Computed values

Crystal & Symmetry & Theory & Result \\
\hline
Sc6As3TeSe2 & C2/m & r2SCAN & ρλ along the worst axis 26.8 ×10⁻¹⁶ Ω m² \\
trigonal FeO$_{6}$Pt$_{2}$ & P$\bar{3}$1m, no. 162 & HSE06 & computed E$_{g}$ 0.00 eV \\
trigonal GdLi$_{3}$Sb$_{2}$ & P$\bar{3}$m1, no. 164 & r2SCAN & basal-plane hole effective mass 1.1 m0; hole effective mass along the c axis 0.14 m0 \\
Ca2LaSbO6 & R-3 & r2SCAN & basal-plane hole effective mass 3.6 m0; hole effective mass along the c axis 4.8 m0 \\